DFT results

the gas-phase ion-pair formation e⁻ + SnCl4(py) → SnCl4⁻ + pyridine⁺ + e⁻, py: pyridine / ωB97M-V//ωB97X-D3(BJ) (remark: not checked against measurements) / minimum energy thermochemically required for the reaction at 0 K: 7.35 eV
H⁺ fragment ion production via e⁻ + SbH₂Cl → SbHCl + H⁺ + 2e⁻ in the gas phase / ωB97M-V//ωB97X-D3(BJ) (remark: not checked against measurements) / minimum energy thermochemically required for the reaction at 0 K: 16.12 eV
the gas-phase dissociative electron attachment e⁻ + VOF3 → VF3⁻ + O / ωB97M-V//ωB97X-D3(BJ) (remark: not checked against measurements; unsure, as CCSD(T) disagrees) / minimum energy thermochemically required for the reaction at 0 K: 3.39 eV
the gas-phase dissociative electron attachment e⁻ + BaF → Ba + F⁻ / ωB97M-V//ωB97X-D3(BJ) (remark: not checked against measurements) / minimum energy thermochemically required for the reaction at 0 K: 2.53 eV
gas-phase dissociative electron attachment e⁻ + IrCp(NMe3) → Ir(NMe3)⁻ (as loosely held pieces) + Cp / ωB97M-V//ωB97X-D3(BJ) (remark: not checked against measurements) / minimum energy thermochemically required for the reaction at 0 K: 3.02 eV
gas-phase dissociative ionization e⁻ + AlMe(NCO) → Al(NCO)⁺ + CH3 + 2 e⁻ / ωB97M-V//ωB97X-D3(BJ) (remark: not checked against measurements) / minimum energy thermochemically required for the reaction at 0 K: 10.58 eV
FeO(g) + e⁻ → Fe(g) + O⁻(g) / r²SCAN-D4//ωB97X-D3(BJ) (remark: not checked against measurements) / minimum energy thermochemically required for the reaction at 0 K: 3.45 eV
dissociative ionization of gaseous AlH₃(CO) to AlH₃⁺ + CO + 2e⁻ by electron impact / CCSD(T)//ωB97X-D3(BJ) (remark: not checked against measurements) / minimum energy thermochemically required for the reaction at 0 K: 10.85 eV
loss of Cl⁻ from GaFCl₂ on gas-phase electron attachment to leave neutral GaFCl / B2GP-PLYP-D3(BJ)//ωB97X-D3(BJ) (remark: not checked against measurements) / minimum energy thermochemically required for the reaction at 0 K: 0.58 eV
the gas-phase dissociative ionization e⁻ + NiH2 → NiH + H⁺ + 2 e⁻ / CCSD(T)//ωB97X-D3(BJ) (remark: not checked against measurements; a ground state's spin is unsure) / minimum energy thermochemically required for the reaction at 0 K: 15.52 eV
H⁺ fragment ion production via e⁻ + SiH(NiPr₂) → Si(NiPr₂) + H⁺ + 2e⁻ in the gas phase / ωB97M-V//ωB97X-D3(BJ) (remark: not checked against measurements) / minimum energy thermochemically required for the reaction at 0 K: 16.72 eV
gas-phase ion-pair formation e⁻ + SbH2(iPr) → SbH2⁻ + iPr⁺ + e⁻ / PBE0-D3(BJ)//ωB97X-D3(BJ) (remark: not checked against measurements) / minimum energy thermochemically required for the reaction at 0 K: 8.11 eV
gas-phase electron-impact dissociative ionization MoCl₂(OH) + e⁻ → OH⁺ + MoCl₂ + 2e⁻ / CCSD(T)//ωB97X-D3(BJ) (remark: not checked against measurements) / minimum energy thermochemically required for the reaction at 0 K: 17.23 eV
gas-phase dissociative ionization e⁻ + SbH2(OMe) → SbH2⁺ + OCH3 + 2 e⁻ / ωB97M-V//ωB97X-D3(BJ) (remark: not checked against measurements) / minimum energy thermochemically required for the reaction at 0 K: 11.29 eV
dissociative ionization of gaseous RhH(CO) to RhH⁺ + CO + 2e⁻ by electron impact / PBE0-D3(BJ)//ωB97X-D3(BJ) (remark: not checked against measurements) / minimum energy thermochemically required for the reaction at 0 K: 10.63 eV
gas-phase dissociative ionization e⁻ + P(OEt)3 → P(OEt)2 + OEt⁺ (rearranged) + 2 e⁻ / ωB97M-V//ωB97X-D3(BJ) (remark: not checked against measurements) / minimum energy thermochemically required for the reaction at 0 K: 10.21 eV
the gas-phase ion-pair formation e⁻ + RuO2Br → RuO2⁺ + Br⁻ + e⁻ / ωB97M-V//ωB97X-D3(BJ) (remark: not checked against measurements) / minimum energy thermochemically required for the reaction at 0 K: 9.29 eV
gas-phase dissociative ionization e⁻ + GeH2Et2 → GeHEt2⁺ + H + 2 e⁻ / CCSD(T)//ωB97X-D3(BJ) (remark: not checked against measurements) / minimum energy thermochemically required for the reaction at 0 K: 10.24 eV
gas-phase ion-pair formation e⁻ + Ti(OiPr)3 → Ti(OiPr)2⁺ + OiPr⁻ + e⁻ / PBE0-D3(BJ)//ωB97X-D3(BJ) (remark: not checked against measurements) / minimum energy thermochemically required for the reaction at 0 K: 9.07 eV
H⁺ fragment ion production via e⁻ + CHFClBr → CFClBr + H⁺ + 2e⁻ in the gas phase / B2GP-PLYP-D3(BJ)//ωB97X-D3(BJ) (remark: this method's mean absolute error is over its lab check's limit) / minimum energy thermochemically required for the reaction at 0 K: 17.60 eV
the gas-phase dissociative electron attachment e⁻ + Ge(CH2Ph)Cl3 → Ge(CH2Ph)Cl2⁻ + Cl / ωB97M-V//ωB97X-D3(BJ) (remark: not checked against measurements) / minimum energy thermochemically required for the reaction at 0 K: 0.85 eV
the gas-phase dissociative electron attachment e⁻ + n-C5H12 → CH3CH2CH2CH2CH2 + H⁻, parent molecule: pentane / r²SCAN-D4//ωB97X-D3(BJ) (remark: not checked against measurements) / minimum energy thermochemically required for the reaction at 0 K: 3.39 eV
gas-phase ion-pair dissociation e⁻ + ZnHBr → ZnH⁺ + Br⁻ + e⁻ / CCSD(T)//ωB97X-D3(BJ) (remark: not checked against measurements) / minimum energy thermochemically required for the reaction at 0 K: 8.69 eV
electron-impact cracking of InHBr gas to InBr⁺ + H + 2e⁻ / ωB97M-V//ωB97X-D3(BJ) (remark: not checked against measurements) / minimum energy thermochemically required for the reaction at 0 K: 10.05 eV
the gas-phase dissociative electron attachment e⁻ + AlMe3(CO) → AlMe3⁻ + CO / ωB97M-V//ωB97X-D3(BJ) (remark: not checked against measurements) / minimum energy thermochemically required for the reaction at 0 K: 0.46 eV
gas-phase ion-pair dissociation e⁻ + BH₃ → BH₂⁺ + H⁻ + e⁻ / ωB97M-V//ωB97X-D3(BJ) (remark: not checked against measurements) / minimum energy thermochemically required for the reaction at 0 K: 11.92 eV
gas-phase dissociative ionization e⁻ + MoCl5(NHMe2) → MoCl5 + HNMe2⁺ + 2 e⁻ / B2GP-PLYP-D3(BJ)//ωB97X-D3(BJ) (remark: not checked against measurements) / minimum energy thermochemically required for the reaction at 0 K: 9.44 eV
electron-impact fragmentation of WF(NH₂) gas into the positive ion WF⁺ and the negative ion NH₂⁻ / B2GP-PLYP-D3(BJ)//ωB97X-D3(BJ) (remark: not checked against measurements; a ground state's spin is unsure) / minimum energy thermochemically required for the reaction at 0 K: 11.90 eV
formation of the SiH₃⁺/As(SiH₃)₂⁻ ion pair in electron collisions with free As(SiH₃)₃ molecules / PBE0-D3(BJ)//ωB97X-D3(BJ) (remark: not checked against measurements) / minimum energy thermochemically required for the reaction at 0 K: 8.93 eV
gas-phase dissociative ionization e⁻ + HfI(NMe2)2 → HfI(NMe2) + NMe2⁺ + 2 e⁻ / B2GP-PLYP-D3(BJ)//ωB97X-D3(BJ) (remark: not checked against measurements; a ground state's spin is unsure; the ion is taken intact, though it has a lower isomer) / minimum energy thermochemically required for the reaction at 0 K: 12.82 eV
the gas-phase ion-pair formation e⁻ + LaCl2(NCO) → LaCl(NCO)⁺ + Cl⁻ + e⁻ / ωB97M-V//ωB97X-D3(BJ) (remark: not checked against measurements) / minimum energy thermochemically required for the reaction at 0 K: 7.55 eV
gas-phase dissociative electron attachment e⁻ + SnMe(NH2)3 → SnMe(NH2)2 + NH2⁻ / CCSD(T)//ωB97X-D3(BJ) (remark: not checked against measurements) / minimum energy thermochemically required for the reaction at 0 K: 2.52 eV